Simulation summary

Compound  Space group  Case  Method  Remark  Result
SiCl₄* → SiCl₃* + Cl* step on NbSi₂(101̄2) with Si termination and 9.1 Cl per nm² preadsorbed  -  surface cell area 1.53 nm²  harmonic transition-state theory on rev-vdW-DF2  this method missed its lab check on clean surfaces' barriers; the layer has a lower arrangement that the search missed; the barrier may be too high, as the path starts above the reactants' lowest state; the surface itself rearranges; counts from the reactant's rearranged layer; the top may be too high, as its layer is in a higher form than the reactant's; the search may have missed a lower arrangement of the layer; may include a further rebuilding of the surface; the barrier may be too low, as DFT didn't follow the whole path; may be too fast, as any rise to the separated fragments isn't counted  log10 of the probability of reaction per impinging gas molecule at 300 °C, provided the layer does not block it -18.7
gallium interstitial near the heterointerface of an amorphous HfO₂ film on amorphous In₃GaZn₂O₈  -  0.0 Å into the amorphous In3GaZn2O8 from interface 2, bonded to 4 O at charge +3, bonded to 1 Ga + 3 O at charge +1, Fermi level at the VBM of amorphous In3GaZn2O8, against α-Ga  HISS  one site in one model; includes a wider rearrangement of the stack; not converged with the cell's size; a hybrid's energy for a metal is a doubtful reference; not checked against measurements  formation energy of the defect with charge q = +3 -8.87 eV; formation energy of the defect with charge q = +2 -4.24 eV; formation energy of the defect with charge q = +1 -1.51 eV
hafnon (hafnium silicate)  -  Ti–Si complex (Ti(Hf)–Si(Hf)), charge -1, spin 1/2, about Cs symmetry, nucleus: Hf with 8 O at 2.13 to 2.33 Å, 3.47 Å from the atom with the most spin  DD-PBE0 on HSE06 geometries  -  N↑ − N↓ in the atom's Voronoi cell 0.003 electrons
SiF₂I₂ on Si-terminated ZrSi₂(021) (cell axes c < a < b)  -  -  rev-vdW-DF2  some starts fell apart, so it may be short-lived  nearest-neighbour I_ads–Zr_surf distance 3.12 angstrom; d_F–Si of the adsorbed species 1.60 angstrom; largest Si-I bond length inside the adsorbate 2.54 angstrom
amorphous In-Ga oxide (In:Ga = 1:1)  -  Ga atom (bonded to 4 O; 1.78 Å from the defect) at an O vacancy (charge +2; the missing O was bonded to 1 In and 2 Ga; nearest metals Ga at 1.8 Å, Ga at 2.3 Å, In at 2.5 Å, In at 3.1 Å and In at 3.4 Å)  LAK on r²SCAN geometries  such values missed their lab check; a learned potential made the glass  C_Q (e²qQ/h) of ⁷¹Ga 9.4 MHz
N/Cl anion-codoped Pca21 ZrO₂, N on 1.56% and Cl on 1.56% of the anion sublattice  -  Zr₃₂O₆₂NCl cell at its equilibrium lattice parameters  r2SCAN meta-GGA  not checked against measurements  direction-averaged optical permittivity 5.12
4H-SiC  P63mc  As on Si's site next to a vacancy of Si, on the hexagonal site of Si and the quasi-cubic site of Si, net spin 2 μB at charge +1 and 3 μB at charge 0, in a metastable form at charge +1  r2SCAN meta-GGA  the same atoms are lower as another defect; may be a broken-symmetry spin state; the spin is unsure  offset ΔQ of the potential energy curve minima for charge states +1 and 0 0.77 amu^½ Å; maximum displacement of any atom between the q = +1 and q = 0 geometries 0.10 angstrom
amorphous gallium-zinc oxide (2:1 Ga:Zn)  -  O atom (bonded to 2 Ga and 1 Zn at 1.82 to 1.92 Å), defect-free, melt-quenched sample 7  r²SCAN with semicore states  such values missed their lab check; a learned potential made the glass  NQCC C_Q for ¹⁷O 5.02 MHz